r2SCAN+rVV10 gives the (10-12) surface of V2CN (space group P63/mmc) a surface energy per unit area of 3.13 J m-2.

DFT (r2SCAN) predicts that Y3Ni7B2 (space group R-3m) has a density ρ of 7.37 g/cm^3, an energy above the lowest-energy combination of other phases of 9 meV/atom, a cohesive energy of the solid of 5.24 eV atom⁻¹ and an electronic density of states at the Fermi level N(EF) of 0.59 per eV per atom.

DFT (r2SCAN) predicts that LaCoGe (space group P4/nmm) has a density ρ of 7.08 g/cm^3, an energy above the lowest-energy combination of other phases of 37 meV/atom, a cohesive energy of the solid of 4.78 eV atom⁻¹ and an electronic density of states at the Fermi level N(EF) of 0.43 per eV per atom.

r2SCAN+rVV10 predicts that a (10-12) slab of Ba3BO3P (space group P6_3/mmc) (remark: may be polar) has a surface energy per unit area of 1.11 J m-2.

DFT (PBE) gives cadmium(II) selenide (space group Fm-3m) a density ρ of 6.73 g/cm^3, an energy above the lowest-energy combination of other phases of 147 meV/atom, a cohesive energy of the solid of 2.17 eV atom⁻¹ and an electronic density of states at the Fermi level N(EF) of 0.23 per eV per atom. Experimentally, CdSe (P63mc) has a density of 5.74 g/cm³ (300 K) and a cohesive energy of 484 kJ/mol, or 2.51 eV per atom (heats of formation).

r2SCAN+rVV10 gives ZrLaAs (space group I4/mmm) a density ρ of 6.84 g/cm^3, an energy above the lowest-energy combination of other phases of 75 meV/atom, a cohesive energy of the solid of 5.56 eV atom⁻¹ and an electronic density of states at the Fermi level N(EF) of 0.57 per eV per atom.

DFT (r2SCAN) gives Os2KB2 (space group I4/mmm) a formation enthalpy of 0.00 eV atom⁻¹.

HSE06+D3 gives K2Mg(CO3)2 (space group R-3m) a formation enthalpy of -2.05 eV atom⁻¹.

r2SCAN+rVV10 predicts that a (100) slab of gamma-zirconium monohydride has a surface energy per unit area of 2.09 J m-2.

DFT (PBEsol) predicts that V3AsN (space group Cmcm) has a volume per atom of 11.6 Å3/atom.

LDA predicts that ⅓ Br + ⅓ F + ⅓ N on Ge(111) at −2% strain (remark: counted from the hydrogen-terminated face) has a surface stress increment of 4.02 N/m.

r2SCAN+rVV10 gives paralaurionite (lead chloride hydroxide) a formation enthalpy of -1.33 eV atom⁻¹. Measurements on Pb(OH)Cl (laurionite, Pnma) find a formation enthalpy of -110.1 kcal/mol.

PBEsol predicts that Ru: the Ru(0001) surface with 1 C, 1 Ru and 3 H added, structure 17a3e7 has an energy referenced to the starting point of -0.74 eV.

DFT (r2SCAN) predicts that InCa3P3 (space group Pnma) has a magnetic moment per atom of 0.00 Bohr magnetons per atom.

DFT (r2SCAN) gives a (101) slab of Pt2LaGe2 (space group P4/nmm) a work function φ of 3.10 eV.

PBEsol gives BN: monolayer hexagonal BN with 3 C added and 1 N removed, structure 725dd1 an energy referenced to the starting point of 2.12 eV.